DFT results

nickel digermanide in #64, under +2.25% shear between [100] and [010]; rSCAN; near-Fermi-level density of states (DOS, window half-width ≈ 0.4 eV): 0.354 states/eV per atom
In3Al3N4As2 in P3m1; MVS; near-Fermi-level density of states (DOS, window half-width ≈ 0.4 eV): 0.130 states/eV per atom